DFT results

When K3PS4 in I-43m is calculated with r2SCAN meta-GGA, the energy of formation is -1.14 eV/atom.
When W2Ru5SnB2 in Cmmm is calculated with DFT (PBE), the energy of formation is -0.08 eV/atom.
We ran DFT (PBE) on Cs2BaAsI in P4/nmm and found that its energy of formation is -1.04 eV/atom.
We ran HSE06 hybrid DFT on FeCrO3 in R3c and found that its energy of formation is -2.05 eV/atom.
When Cs2LiFeF6 in P-3m1 is calculated with HSE06 hybrid DFT, the energy of formation is -2.89 eV/atom.
When Lu2Mo3Si4 in P2_1/c is calculated with DFT (PBE), the energy of formation is -0.68 eV/atom.
When K2Au3Sb2 in P3m1 is calculated with r²SCAN+rVV10, the energy of formation is -0.31 eV/atom.
We ran r2SCAN meta-GGA on Eu(OH)3 in P6_3/m and found that its energy of formation is -1.83 eV/atom. Experimentally, Eu(OH)3 (P63/m) has a formation enthalpy of -1332 kJ/mol, or -1.972 eV/atom (298 K).